{"compound": "reaction Ir(acac)3* + H* → Ir(acac)2* + Hacac* on Ir(111)", "system": "Hacac: acetylacetone (enol), acac: acetylacetonate", "method": "optB88-vdW//rev-vdW-DF2", "remark": "the same calculation in rev-vdW-DF2 missed its lab check; the barrier may be far too high, as the path may not begin at the reactant's lowest pose; only an estimate, as no saddle converged", "activation barrier from the separately adsorbed reactants [eV]": 1.56}
{"compound": "the reaction MoF6* + H* → MoF5* + HF* on Mo(110) precovered with 10.7 H per nm²", "system": "1.12 nm² cell", "method": "RPBE//rev-vdW-DF2", "remark": "a bond is so stretched that an adsorbate may be little more than its pieces; an adsorbed state may be short-lived; a ligand has nearly left the adsorbed molecule", "activation barrier from the separately adsorbed reactants [eV]": 1.42}